Simulation summary

formula; space group; theory; mean distance from the Hf site to its first shell of neighbours [Å]
Hf4N4SO; Cm, #8; GGA-PBE; 2.033
Hf2N2O; Cc, #9; r²SCAN; 2.155